Relaxed structures from a DFT study of the aqueous cleavage of the Si-Br bond of Si(SiH3)3-Br (a cluster model of silicon after a halogen's etch) by OH⁻; 1 further explicit water

They can include metastable forms and fragments. Learned potentials proposed many of the starting structures.

The reactants' complex (1 Br, 12 H, 2 O and 4 Si atoms, charge -1, singlet), relaxed in B3LYP-D4 in a continuum of water:
19
pbc="F F F"
Si -1.802 1.182 0.214
Si -0.721 -0.877 -0.093
Si 0.902 -1.558 1.457
Si -0.116 -1.277 -2.325
Br -2.43 -2.408 0.272
O 1.089 1.707 1.792
O 2.074 1.727 -0.553
H -3.086 1.103 -0.535
H -1.016 2.316 -0.326
H -2.109 1.399 1.649
H 2.225 -0.939 1.21
H 1.035 -3.032 1.303
H 0.442 -1.271 2.838
H -1.312 -1.108 -3.19
H 0.943 -0.333 -2.765
H 0.383 -2.671 -2.457
H 0.662 2.566 1.914
H 1.373 1.746 -1.22
H 1.463 1.729 0.817

The products' complex (1 Br, 12 H, 2 O and 4 Si atoms, charge -1, singlet), relaxed in B3LYP-D4 in a continuum of water:
19
pbc="F F F"
Si 1.308 1.674 0.262
Si 0.51 -0.374 -0.584
Si 2.345 -1.784 -0.982
Si -0.846 -1.384 1.057
Br -3.345 0.592 -1.532
O -2.8 2.386 1.204
O -0.279 -0.176 -2.044
H 1.932 1.451 1.595
H 0.206 2.659 0.42
H 2.335 2.27 -0.637
H 3.152 -1.898 0.263
H 3.218 -1.242 -2.059
H 1.904 -3.148 -1.383
H 0.049 -1.972 2.094
H -1.665 -2.482 0.479
H -1.748 -0.42 1.737
H -2.937 1.841 0.395
H -1.231 0.098 -1.974
H -2.109 1.911 1.69
